Calculated properties

rock-salt magnesium oxide, vanadium incorporated on the Mg sublattice, 0 charge state, total spin 3/2, nearly octahedral (Oh) symmetry by PBEsol on HSE06 geometries => total net spin on magnesium atoms 0.08 electrons, total net spin on oxygen atoms 0.33 electrons, total net spin on vanadium atoms 2.58 electrons